Formula & Case & Functional & Remark & Result \\
\hline
free-standing (001) slab of tetragonal (P42/nmc) ZrO$_{2}$ with 6 cation layers & indexed in a 3.6 × 3.6 × 5.2 Å basis, double-sided HF adsorption, 1 per side per 26 Å² cell & PBEsol on r²SCAN+rVV10 geometries & not checked against measurements; the film left that phase as it relaxed, and what it became depends on the search; sensitive to the arrangement of H & magnitude of the difference between its faces' vacuum levels 0.00 eV \\
a free-standing (011) film of 8 cation layers cut from monoclinic (P21/c) HfO2 & with 3 H2O taken up on each face per 37 Å² cell & LDA on r²SCAN+rVV10 geometries & not checked against measurements; sensitive to the arrangement of H & magnitude of the difference between its faces' vacuum levels 0.01 eV \\
free-standing (001) slab of tetragonal (P42/nmc) Hf$_{0.5}$Zr$_{0.5}$O$_{2}$ with 6 cation layers & indexed with a = 3.6 Å, b = 3.6 Å, c = 5.2 Å, Hf and Zr on alternating planes, each surface with 1 NH in place of O per 26 Å² & r²SCAN+rVV10 & not checked against measurements; sensitive to the arrangement of H & magnitude of the difference between its faces' vacuum levels 0.00 eV; change in ionisation energy from the bare film (from the bulk band edge, mean of both faces) -1.00 eV \\